Computed values

Formula & Method & Remark & Energy per atom referenced to the I4/mcm structure [meV atom⁻¹] \\
\hline
rhombohedral AlLaO3 & WC & doubtful: it includes the strain energy of another functional's geometry & 0.050 \\